Simulation summary

Formula  Space group  Functional  Remark  Result
rhombohedral HgMo$_6$Se$_8$  R$\bar{3}$, No. 148  DFT (r2SCAN)  the magnetic order is undecided  largest atomic moment 0.16 μB; magnetisation 0.06 T; size of the spin polarisation at Fermi level 8 %; lead of parallel spins over the best other order 2 meV per magnetic atom
tetragonal iron tetrafluoride  P$\bar{4}$2$_1$m, No. 113  r2SCAN+U  -  computed least direct gap 2.05 eV
monoclinic CsAu$_5$S$_4$  P2/m, No. 10  HSEsol  -  computed band gap 2.09 eV
orthorhombic NdRuB$_2$  Pnma, No. 62  DFT (PBE)  -  formation energy -0.43 eV per atom